Simulation summary

Sb(0001) on Mo-ended MoC(0001) (tungsten carbide structure) was studied in r2SCAN+rVV10, where its W_sep equals 1.74 J/m2, its adhesion energy W_ad (capped at twice the metal's surface energy) equals 0.601 J/m2, its wetting angle equals 0 deg and its equilibrium interfacial distance d_0 equals 2.38 angstrom.
Within r2SCAN+rVV10, P3121 Te(10-10) on I41/amd HfSiO4(100) is found to have a W_sep of 0.400 J/m2, a minimum interfacial distance of 3.05 angstrom and a dipole-induced potential shift at the interface of -0.889 eV.
Within r2SCAN+rVV10, the trigonal MgBr₂(0001)/rhombohedral MgAl₂Se₄(0001) interface is found to have a W_sep of 0.208 J/m2, a minimum interfacial distance of 3.94 angstrom and a dipole-induced potential shift at the interface of -0.0797 eV.
Within r2SCAN+rVV10, the hexagonal Hf₃Al₃C₅(0001)/rhombohedral CuInO₂(11-20) interface (remark: this method failed a lab check: work of separation) is found to have a W_sep of 2.95 J/m2.
the cubic TaC(100)/hexagonal HfB₂(0001) interface was studied in r2SCAN+rVV10, where its W_sep equals 3.93 J/m2, its minimum interfacial distance equals 2.31 angstrom and its Φ(TaC) − Φ(HfB₂) equals -1.15 eV.
the hexagonal Ti(0001)/cubic AlSb(110) interface, coincidence cell 3 was studied in r2SCAN+rVV10 (remark: this method failed a lab check: work of separation), where its W_sep equals 2.51 J/m2.
Within r2SCAN+rVV10, Fm-3m Pt(111) on Fm-3m Ni(110), fit 3 is found to have a W_sep of 4.46 J/m2, a minimum interfacial distance of 2.44 angstrom and a Φ(Pt) − Φ(Ni) of 1.50 eV.
Within r2SCAN+rVV10, the cubic Au(111)/orthorhombic MoP₂(010) interface, coincidence cell 3 is found to have a W_sep of 1.53 J/m2, a minimum interfacial distance of 2.31 angstrom and a Φ(Au) − Φ(MoP₂) of 0.363 eV.
Within r2SCAN+rVV10, the cubic LiF(100)/tetragonal AgAlS₂(101) interface is found to have a W_sep of 0.623 J/m2, a minimum interfacial distance of 1.80 angstrom and a dipole-induced potential shift at the interface of -2.84 eV.
Within r2SCAN+rVV10, P-3m1 MgI2(01-11) on P4/nmm NdOCl(001) is found to have a W_sep of 0.319 J/m2, a minimum interfacial distance of 2.59 angstrom and a dipole-induced potential shift at the interface of 0.155 eV.
the tetragonal ZnF₂(110)/hexagonal AlN(10-10) interface was studied in r2SCAN+rVV10, where its W_sep equals 2.14 J/m2, its minimum interfacial distance equals 1.77 angstrom and its dipole-induced potential shift at the interface equals 1.32 eV.
the cubic Pd(100)/tetragonal Hf₅Te₄(110) interface was studied in r2SCAN+rVV10, where its W_sep equals 2.78 J/m2, its minimum interfacial distance equals 2.49 angstrom and its Φ(Pd) − Φ(Hf₅Te₄) equals 1.74 eV.
the cubic Ca(111)/cubic BAs(111)A interface, coincidence cell 2 was studied in r2SCAN+rVV10 (remark: this method failed a lab check: work of separation), where its W_sep equals 2.85 J/m2.
the monoclinic MoTe₂(001)/tetragonal ZnF₂(100) interface was studied in r2SCAN+rVV10 (remark: this method failed a lab check: work of separation), where its W_sep equals 0.268 J/m2.
Within r2SCAN+rVV10, P63/mmc Ru(0001) on Im-3m Mo(100) is found to have a W_sep of 5.12 J/m2, a minimum interfacial distance of 2.51 angstrom and a Φ(Ru) − Φ(Mo) of 1.10 eV.
the rhombohedral Y₆WO₁₂(11-20)/rhombohedral In₆WO₁₂(11-20) interface was studied in r2SCAN+rVV10, where its W_sep equals 2.90 J/m2, its minimum interfacial distance equals 2.07 angstrom and its dipole-induced potential shift at the interface equals -1.46 eV.